Simulation summary

Compound  Symmetry  Case  Theory  Result
hexagonal La2O3  P-3m1  Co on La's site, charge 0, spin 2, about Cs symmetry  hybrid DFT (HSE06)  net spin magnetization summed over all Co sites 3.11 electrons; net spin magnetization summed over all La sites 0.02 electrons; net spin magnetization summed over all O sites 0.86 electrons
cubic Y2O3  #206  substitutional Co on the Y site, charge state -2, S = 1, Y site with 6 O neighbors at 2.28 Å on average, approximate C1 symmetry  PBEsol on HSE06 geometries  net spin magnetization summed over all Co sites 1.97 electrons; net spin magnetization summed over all O sites 0.10 electrons; net spin magnetization summed over all Y sites -0.07 electrons
Si2N2O  #36  substitutional Co on the Si site, charge state -1, total spin 2, approximate point group C1  PBEsol on HSE06 geometries  net spin magnetization summed over all Co sites 2.79 electrons; net spin magnetization summed over all N sites 0.82 electrons; net spin magnetization summed over all O sites 0.26 electrons; net spin magnetization summed over all Si sites 0.13 electrons